At the LDA on r²SCAN+rVV10 geometries level, a shorted capacitor of wurtzite Al0.67Sc0.33N (0001) between Mo(110) electrodes (8 cation planes thick, ordered alloy with zigzag chains of the rarer cation, bcc Mo strained to fit the film, single domain, with Ga in place of all the outermost cations at its top interface, polarized toward the top interface) (remark: not checked against measurements) shows a top-interface CBO shift from the stoichiometric-interface value of 0.55 eV.